Simulation summary

Formula  Symmetry  System  Functional  Result
CuORb  #139  started as I-4m2  revPBE+D3(BJ)  ΔE relative to I4/mmm 0.00 meV/atom
LuO3Y  #156  -  DFT-PBEsol  K0 160 GPa
rhombohedral FGdO  -  -  DFT-PBE  net magnetization 2.33 μB per atom
CoFe3Ni5Pt3  #25  -  DFT (LDA)  net magnetization 1.19 μB per atom